Calculated properties

## Ga dangling bond with three N back-bonds plus an added Br atom near the interface between SiO₂ and the polar faces of GaN, 0.7 Å into the GaN from interface 1, the Ga face, (0001), of GaN against SiO2
HSE06 results
remark: one site in one model; shallow levels aren't counted; a lower structure may be missing; the passivant also bonds to other atoms; the passivant doesn't stay bonded at the defect; the defect moves or rebonds away from this site
equilibrium charge state with E_F = E_VBM of GaN: 2 e
lowest-energy charge state with the Fermi level at the GaN CBM: 0.00 e